| crystal | system | functional | remark | result |
|---|---|---|---|---|
| aqueous oxidation of the Ge-Ge bond of GeH2(GeH3)-GeH3 (a cluster model of germanium) by H2O2 with F⁻ | one-step oxidation mechanism, with 3 additional explicit waters, etchant as a preformed complex at 1 M | ωB97M-V/C-PCM//B3LYP-D4 | this method missed its lab check; probably too high, as this functional overestimates saddles with a long O-O bond | Gibbs energy of the transition state relative to the separated reactants (2 Ge-O bonds form, Ge-Ge breaks, O-O breaks and 2 H transfers, 25 °C) 182.5 kJ/mol |
| aqueous oxidation of the Ge-Ge bond of GeH3-GeH3 (a cluster model of germanium) by H2O2 | 3 additional explicit water molecules, 1 M etchant, single-step oxidation | ωB97M-V/SMD//B3LYP-D4 | this method missed its lab check; probably too high, as this functional overestimates saddles with a long O-O bond | Gibbs energy of the transition state relative to the separated reactants (2 Ge-O bonds form, Ge-Ge breaks, O-O breaks and 4 H transfers, 25 °C) 183.1 kJ/mol |
| Si–Cl cleavage reaction of SiH3-Cl with OH⁻ in water | 3 more waters included explicitly, 1 mol dm⁻³ etchant, proceeds directly with no adduct | r²SCAN-D4/SMD//B3LYP-D4 | this method missed its lab check; no saddle was found, so a constrained structure stands in for it; in ωB97M-V/SMD it lies below a neighboring minimum, so is no barrier from that side | G(TS) − G(separated reactants) at 25 °C for forming Si-O, breaking Si-Cl and transferring H 29.4 kJ/mol |
| the aqueous cleavage of the Si-Cl bond of Si(SiH3)3-Cl (a cluster model of silicon after a halogen's etch) by F⁻ | no further explicit waters, etchant at 1 mol/L, direct path with no adduct | PBE0-D3(BJ)/SMD//B3LYP-D4 | this method missed its lab check; no saddle was found, so a constrained structure stands in for it; with so few waters the separated reactants lie too high, so the etchant seems too reactive | activation free energy with respect to the isolated reactants at 25 °C (Si–F formation with Si–Cl scission) 24.0 kJ/mol |
| the aqueous oxidation of the Ge-H bond of Ge(SiH3)2(OH)-H (a cluster model of SiGe) by peracetic acid | 3 further explicit waters, etchant at 1 mol/L, one-step oxidation | ωB97M-V/C-PCM//B3LYP-D4 | this method missed its lab check; probably too high, as this functional overestimates saddles with a long O-O bond | activation free energy ΔG‡ with respect to the isolated reactants for Ge–H/O–O cleavage and Ge–O/H–O formation with 2 H transferred at 25 °C 132.0 kJ/mol |
| the aqueous oxidation of the Ge-Ge bond of GeH2(GeH3)-GeH3 (a cluster model of germanium) by peracetic acid | 3 further explicit waters, etchant at 1 mol/L, one-step oxidation | ωB97M-V/C-PCM//B3LYP-D4 | this method missed its lab check; probably too high, as this functional overestimates saddles with a long O-O bond | Gibbs energy of the transition state relative to the separated reactants (2 Ge-O bonds form, Ge-Ge breaks and O-O breaks, 25 °C) 168.7 kJ/mol |
| the aqueous oxidation of the Si-H bond of SiH(SiH3)2-H (a cluster model of silicon) by H2O2 with HF | 3 further explicit waters, etchant at 1 mol/L, its parts already together, one-step oxidation | ωB97M-V/SMD//B3LYP-D4 | this method missed its lab check; probably too high, as this functional overestimates saddles with a long O-O bond | activation free energy ΔG‡ with respect to the isolated reactants for Si–H/O–O cleavage and Si–O/H–O formation with 2 H transferred at 25 °C 166.0 kJ/mol |
| Nb-O bond breaking by acid hydrolysis (H3O⁺, aqueous) in the NbO(OH)2-ONbO(OH)2 cluster model of Nb2O5 | 1 M etchant, +3 explicit H2O, hydrolytic cleavage | r²SCAN-D4/SMD//B3LYP-D4 | this method missed its lab check; in ωB97M-V/SMD it lies below a neighboring minimum, so is no barrier from that side; includes the metal's uptake of water; the metal may hold too few waters; forms with a further bridge, which can be much lower, were left out | ΔG(separated reactants → TS) at 25 °C for Nb–O rupture 31.9 kJ/mol |
| the aqueous cleavage of the Si-Br bond of SiH(SiH3)2-Br (a cluster model of silicon after a halogen's etch) by HF | 3 further explicit waters, etchant at 1 mol/L, direct path with no adduct | r²SCAN-D4/SMD//B3LYP-D4 | this method missed its lab check; in ωB97M-V/SMD it lies below a neighboring minimum, so is no barrier from that side | ΔG‡ relative to separated reactants (Si–F forming, Si–Br breaking, 2 H transfers, 25 °C) 27.1 kJ/mol |
| aqueous Si–Si bond cleavage in Si(SiH3)2(OH)-SiH3 (a cluster model of silicon) by H2O with the assistance of H3PO4 | 3 more waters included explicitly, 1 mol dm⁻³ etchant, proceeds directly with no adduct | ωB97M-V/SMD//B3LYP-D4 | this method missed its lab check | Gibbs energy at 25 °C of the activated complex (forming Si···O, breaking Si···Si, transfer of 3 H) minus that of the isolated reactants 124.7 kJ/mol; G(product complex) − G(separated reactants) at 25 °C -62.7 kJ/mol |
| the aqueous cleavage of the Si-Cl bond of SiH2(SiH3)-Cl (a cluster model of silicon after a halogen's etch) by OH⁻ | 3 further explicit waters, etchant at 1 mol/L, direct path with no adduct | PBE0-D3(BJ)/SMD//B3LYP-D4 | this method missed its lab check; no saddle was found, so a constrained structure stands in for it; in ωB97M-V/SMD it lies below a neighboring minimum, so is no barrier from that side | G(TS) − G(separated reactants) at 25 °C for forming Si-O, breaking Si-Cl and transferring H 30.0 kJ/mol |
| aqueous-phase scission of the germanium–silicon bond in Ge(SiH3)2(OH)-SiH3 (a molecular model for SiGe) by the HF2⁻ ion | 3 more waters included explicitly, 1 mol dm⁻³ etchant, proceeds directly with no adduct | ωB97M-V/SMD//B3LYP-D4 | this method missed its lab check; a structure keeps a stray imaginary mode | ΔG‡ relative to separated reactants (Ge–F forming, Ge–Si breaking, 2 H transfers, 25 °C) 147.4 kJ/mol |
| oxidative attack of CH3C(O)OOH on the Ge–H bond of the SiGe model cluster GeH(SiH3)2-H in aqueous solution | 3 additional explicit water molecules, 1 M etchant, single-step oxidation | ωB97M-V/SMD//B3LYP-D4 | this method missed its lab check; probably too high, as this functional overestimates saddles with a long O-O bond | activation free energy ΔG‡ with respect to the isolated reactants for Ge–H/O–O cleavage and Ge–O/H–O formation with 2 H transferred at 25 °C 131.8 kJ/mol |
| splitting of the silicon–chlorine bond of SiH(SiH3)2–Cl (a cluster mimicking silicon etched with a halogen) by OH⁻ in water | 3 more waters included explicitly, 1 mol dm⁻³ etchant, proceeds directly with no adduct | DLPNO-CCSD(T)/CBS//B3LYP-D4 plus ωB97M-V/SMD solvation | this method missed its lab check; no saddle was found, so a constrained structure stands in for it; in ωB97M-V/SMD it lies below a neighboring minimum, so is no barrier from that side | G(TS) − G(separated reactants) at 25 °C for forming Si-O, breaking Si-Cl and transferring H 39.2 kJ/mol |
| silicon oxidation by aqueous Br2 in the cluster approximation (Si-Si bond of Si(OH)3-SiH3) | 3 additional explicit water molecules, 1 M etchant, single-step oxidation | ωB97M-V/C-PCM//B3LYP-D4 | this method missed its lab check | Gibbs energy of the transition state relative to the separated reactants (2 Si-Br bonds form, Si-Si breaks and Br-Br breaks, 25 °C) 82.2 kJ/mol; G(product complex) − G(separated reactants) at 25 °C -347.1 kJ/mol |
| aqueous-phase scission of the yttrium–oxygen bond in YCl2(H2O)-OY(OH)2(H2O) (a molecular model for Y2O3) by the OH⁻ ion | 1 M etchant, +3 explicit H2O, hydrolytic cleavage | LC-ωPBE-D3(BJ)/SMD//B3LYP-D4 | this method missed its lab check; in ωB97M-V/SMD it lies below a neighboring minimum, so is no barrier from that side; includes the metal's uptake of water; the metal may hold too few waters; forms with a further bridge, which can be much lower, were left out | ΔG(separated reactants → TS) at 25 °C for Y–O rupture -34.4 kJ/mol |
| aqueous Ge–H oxidation reaction between CH3C(O)OOH and the GeH2(GeH3)-H cluster model of Ge | 3 additional explicit water molecules, 1 M etchant, single-step oxidation | ωB97M-V/SMD//B3LYP-D4 | this method missed its lab check; probably too high, as this functional overestimates saddles with a long O-O bond | activation free energy ΔG‡ with respect to the isolated reactants for Ge–H/O–O cleavage and Ge–O/H–O formation with 2 H transferred at 25 °C 130.2 kJ/mol |
| Zr–N bond breaking by OH⁻(aq) in the Zr(OH)3-NHZr(OH)3 cluster model of an oxidized Zr nitride surface | 1 M etchant, +3 explicit H2O, hydrolytic cleavage | LC-ωPBE-D3(BJ)/SMD//B3LYP-D4 | this method missed its lab check; no saddle was found, so a constrained structure stands in for it; includes the metal's uptake of water; the metal may hold too few waters; forms with a further bridge, which can be much lower, were left out | ΔG(separated reactants → TS) at 25 °C for Zr–N rupture -106.3 kJ/mol |
| aqueous oxidation of the Si-H bond of Si(BH3⁻)(SiH3)(OH)-H (a cluster model of silicon with boron) by H2O2 | 3 additional explicit water molecules, 1 M etchant, single-step oxidation | ωB97M-V/SMD//B3LYP-D4 | this method missed its lab check; probably too high, as this functional overestimates saddles with a long O-O bond | activation free energy ΔG‡ with respect to the isolated reactants for Si–H/O–O cleavage and Si–O/H–O formation with 4 H transferred at 25 °C 142.7 kJ/mol |
| attack by the O atom of aqueous NH2OH on TiO2 (modeled by the Ti(OH)3-OTi(OH)3 cluster) with rupture of the Ti–O bond | 3 more waters included explicitly, 1 mol dm⁻³ etchant, proceeds directly with no adduct | r²SCAN-D4/SMD//B3LYP-D4 | this method missed its lab check; in ωB97M-V/SMD it lies below a neighboring minimum, so is no barrier from that side; includes the metal's uptake of water; the metal may hold too few waters; forms with a further bridge, which can be much lower, were left out | Gibbs energy of the transition state relative to the separated reactants (Ti-O forms and Ti-O breaks, 25 °C) 17.9 kJ/mol |
| aqueous-phase acidic Si–F hydrolysis with H3O⁺ in a Si(SiH3)3–F cluster representing silicon after halogen etching | 1 further explicit water, etchant at 1 mol/L, direct path with no adduct | PBE0-D3(BJ)/SMD//B3LYP-D4 | this method missed its lab check; no saddle was found, so a constrained structure stands in for it; with so few waters the separated reactants lie too high, so the etchant seems too reactive | G(TS) − G(separated reactants) at 25 °C for forming Si-O, breaking Si-F and transferring H 106.7 kJ/mol |
| oxidation of the Ge–H bond in the SiGe cluster model GeH(SiH3)2–H by H2O2 in aqueous solution | 3 additional explicit water molecules, 1 M etchant, single-step oxidation | ωB97M-V/C-PCM//B3LYP-D4 | this method missed its lab check; probably too high, as this functional overestimates saddles with a long O-O bond | activation free energy ΔG‡ with respect to the isolated reactants for Ge–H/O–O cleavage and Ge–O/H–O formation with 4 H transferred at 25 °C 169.5 kJ/mol |